Calculated properties

## orthorhombic La3Al11 [No. 71], Zn-for-Al substitution (ZnAl) (10-fold site), with 4.55% zinc
DFT-r2SCAN results
DOS near EF (about ±0.4 eV): 0.306 states/eV per atom

## L12 NbRu3, neutral missing Ru atom (VRu), cell size N_atoms = 32
revPBE results
DOS near EF (about ±0.4 eV): 1.123 states/eV per atom

## monoclinic Pt5AgCu3Al3 [No. 10], Au-for-Pt substitution (AuPt) (next to 2 Ag, 4 Al, 4 Cu and 2 Pt), with 20% gold
SCAN results
DOS near EF (about ±0.4 eV): 0.261 states/eV per atom

## VCoSi [Pnma]
DFT-PBE results
DOS near EF (about ±0.4 eV): 0.789 states/eV per atom

## NbPS [C2/m]
DFT-PBEsol results
remark: doubtful: the average over energy may be far from the value at the Fermi level itself, and can even change the other way
DOS near EF (about ±0.4 eV): 0.518 states/eV per atom

## trigonal Pt3S2Se4 [No. 156], Br-for-Se substitution (BrSe) (site 4 of 4), with 3.57% bromine
r2SCAN+D3(BJ)-ATM results
remark: doubtful: it relaxed to a cell whose proportions differ from the given one's by over 8%
DOS near EF (about ±0.4 eV): 0.135 states/eV per atom

## trigonal Pt2S3Te [No. 156], neutral Pt self-interstitial (Pt_i), cell size N_atoms = 24
vdW-DF-C09 results
DOS near EF (about ±0.4 eV): 0.318 states/eV per atom

## trigonal PdTeSe [No. 156]
DFT-PBE results
DOS near EF (about ±0.4 eV): 0.412 states/eV per atom